DFT results

TiSnPb2O6 (Pmm2, #25), under +6.75% shear between [100] and [010]; DFT-PBE; mean nearest-neighbour distance 2.043 Å; minimum first-shell coordination distance d_min of Sn 1.965 Å; longest Sn–X distance (X = first-shell neighbor) 2.079 Å
GaTe, isolated sheet, uniaxially strained by -0.75% along a shortest lattice vector; DFT-PBEsol; mean nearest-neighbour distance 2.548 Å; height difference Δz between the highest and lowest atoms 5.000 Å; minimum first-shell coordination distance d_min of Ga 2.436 Å; longest Ga–X distance (X = first-shell neighbor) 2.664 Å; in-plane strain perpendicular to the loading direction 0.171 %
TaTi3Si4 (Pmmm), on the lattice of ZrTi3Si4; DFT-PBEsol; mean nearest-neighbour distance 2.647 Å; mean bond length between the Ta site and its 12 nearest neighbours 2.786 Å
GaP (R-3m), +2% biaxial strain in the (11-20) plane, other dimensions held; DFT-PBEsol; mean nearest-neighbour distance 2.312 Å; minimum first-shell coordination distance d_min of P 2.230 Å; longest P–X distance (X = first-shell neighbor) 2.410 Å
IrFe (R-3m, #166), +3% biaxial strain parallel to (0001), zero out-of-plane strain; DFT-PBEsol; mean nearest-neighbour distance 2.629 Å; minimum first-shell coordination distance d_min of Fe 2.629 Å; longest Fe–X distance (X = first-shell neighbor) 2.731 Å
Al8Ni4Co3Rh (P4/mmm, #123), under +0.75% shear between [110] and [001]; DFT (LDA); mean nearest-neighbour distance 2.438 Å; minimum first-shell coordination distance d_min of Rh 2.530 Å; longest Rh–X distance (X = first-shell neighbor) 2.983 Å
KTaO3 (Pm-3m), +1.6% biaxial strain in the (001) plane, other dimensions held; DFT-PBEsol; mean nearest-neighbour distance 2.178 Å; minimum first-shell coordination distance d_min of O 1.995 Å; longest O–X distance (X = first-shell neighbor) 2.027 Å
RuNb (Pm-3m, #221), in the ZrRu lattice; DFT-PBEsol; mean nearest-neighbour distance 2.796 Å; mean bond length between the Nb site and its 8 nearest neighbours 2.796 Å
B2 ZrCu, +1% [110] uniaxial strain, lateral dimensions fixed; DFT-r2SCAN; mean nearest-neighbour distance 2.819 Å; minimum first-shell coordination distance d_min of Zr 2.819 Å; longest Zr–X distance (X = first-shell neighbor) 2.838 Å
ZrRu6Si6 (P6/mmm), on the lattice of ZrCo6Si6; DFT-r2SCAN; mean nearest-neighbour distance 2.341 Å; mean bond length between the Ru site and its 10 nearest neighbours 2.416 Å
Hf2MoCN2 (P3m1), on the lattice of Ti2MoCN2; DFT-PBEsol; mean nearest-neighbour distance 2.105 Å; mean bond length between the Hf site and its 6 nearest neighbours 2.140 Å
Co2Mo (P6_3/mmc, #194), in the TaCo2 lattice; DFT-PBEsol; mean nearest-neighbour distance 2.463 Å; mean bond length between the Mo site and its 16 nearest neighbours 2.786 Å
Al4Y4Ge3Si (Amm2, #38), +3% biaxial strain parallel to (001), zero out-of-plane strain; DFT-PBEsol; mean nearest-neighbour distance 2.810 Å; minimum first-shell coordination distance d_min of Ge 2.752 Å; longest Ge–X distance (X = first-shell neighbor) 3.097 Å
GeBiSbTe4, isolated sheet, uniaxially strained by +0.75% along a shortest lattice vector; DFT-PBE; mean nearest-neighbour distance 3.023 Å; height difference Δz between the highest and lowest atoms 10.93 Å; minimum first-shell coordination distance d_min of Bi 3.058 Å; longest Bi–X distance (X = first-shell neighbor) 3.286 Å; in-plane strain perpendicular to the loading direction -0.172 %
HfAl2SrO6 (Imm2, #44), +1.6% biaxial strain parallel to (001), zero out-of-plane strain; DFT-PBE; mean nearest-neighbour distance 1.982 Å; minimum first-shell coordination distance d_min of Sr 2.329 Å; longest Sr–X distance (X = first-shell neighbor) 2.536 Å
Al5ZrC6 (C2/m, #12), under +3% shear between [010] and [001]; DFT-r2SCAN; mean nearest-neighbour distance 2.122 Å; minimum first-shell coordination distance d_min of C 2.084 Å; longest C–X distance (X = first-shell neighbor) 2.248 Å
ordered AlP0.75As0.25 (Cm, #8), -3.6% [010] uniaxial strain, lateral dimensions fixed; DFT-r2SCAN; mean nearest-neighbour distance 2.347 Å; minimum first-shell coordination distance d_min of As 2.392 Å; longest As–X distance (X = first-shell neighbor) 2.427 Å
ordered RuGe0.5Si0.5 (Pmn2_1, #31), in the Ni2GeSi lattice; DFT-PBE; mean nearest-neighbour distance 2.382 Å; mean bond length between the Ru site and its 10 nearest neighbours 2.548 Å
ordered GaSe0.5S0.5 (P3m1, #156), +2% [1-100] uniaxial strain, lateral dimensions fixed; PBE+D3(BJ); mean nearest-neighbour distance 2.425 Å; minimum first-shell coordination distance d_min of S 2.389 Å; longest S–X distance (X = first-shell neighbor) 2.404 Å
PbF2 (P4_12_12, #92), in the SnF2 lattice; DFT-PBEsol; mean nearest-neighbour distance 2.340 Å; mean bond length between the Pb site and its 4 nearest neighbours 2.366 Å
6H-SiC (P6_3mc, #186), +2.4% biaxial strain parallel to (11-20), zero out-of-plane strain; DFT-PBEsol; mean nearest-neighbour distance 1.907 Å; minimum first-shell coordination distance d_min of Si 1.906 Å; longest Si–X distance (X = first-shell neighbor) 1.935 Å
Zr2NSe (P4/mmm), on the lattice of Zr2NS; DFT-PBE; mean nearest-neighbour distance 2.467 Å; mean bond length between the Se site and its 6 nearest neighbours 2.468 Å
marcasite-type RuSb2, +1.5% biaxial strain parallel to (100), zero out-of-plane strain; DFT-PBEsol; mean nearest-neighbour distance 2.646 Å; minimum first-shell coordination distance d_min of Ru 2.646 Å; longest Ru–X distance (X = first-shell neighbor) 2.665 Å
ordered Sn0.125Si0.375Ge0.5 (P3m1, #156), +3.6% biaxial strain parallel to (0001), zero out-of-plane strain; DFT-PBE; mean nearest-neighbour distance 2.505 Å; minimum first-shell coordination distance d_min of Sn 2.635 Å; longest Sn–X distance (X = first-shell neighbor) 2.710 Å